Compound & Symmetry & System & Theory & Remark & Result & lab value \\
\hline
K2VO(P2O7) & P4bm & - & r²SCAN+U & - & volumetric swelling on lithium uptake 2.5 %; average lithium insertion voltage 1.09 V; decomposition energy after filling with lithium (negative if stable) 134 meV atom⁻¹; number of Li atoms inserted per formula unit 1; mean binding energy of lithium atoms in the host's interstices 1.09 eV & - \\
Ba5Ta4O14 & Cmmm & - & DFT (r2SCAN) & the magnetic order is undecided & magnetic moment 0.0 μB per atom & - \\
YAlGeTe & P-3m1 & - & DFT (r2SCAN) & - & volume per atom 27 Å3/atom & - \\
L10 PdCd (101) surface & - & - & RPBE & on (101), next to Cd and Pd & final-state energy EFS for H2 dissociation (adjacent fragments, RPBE) 0.59 eV & - \\
CoAlO3 & C2/m & - & DFT (r2SCAN) & - & ΔEf -2.2 eV per atom & - \\
Bi5Se8 & R-3m & (0001) surface & r²SCAN+rVV10 & - & surface formation energy 0.1 J/m^2 & - \\
LaGe3 (01-15) surface & R-3m & - & DFT (r2SCAN) & - & surface formation energy 0.6 J/m^2 & - \\
Li3MgTaO5 & P-1 & - & DFT (r2SCAN) & - & mass density 5.43 g/cm^3; ΔE vs. competing phases 20 meV atom⁻¹; cohesion energy 5.60 eV per atom & - \\
TiMnCo (010) surface & Cmcm & - & DFT (r2SCAN) & - & vacuum work function 4.0 eV & - \\
PaZr4Ti2MoSe16 & C2/m & - & r²SCAN+rVV10 & - & ΔEf -1.4 eV per atom & - \\
tungsten disilicide (11-2) surface & C2/m & - & DFT (r2SCAN) & - & vacuum work function 4.4 eV & WSi2 (I4/mmm): work function 4.7 eV (300 K) \\
Ni5Pt3 & Immm & - & DFT (r2SCAN) & - & magnetic moment 0.7 μB per atom & - \\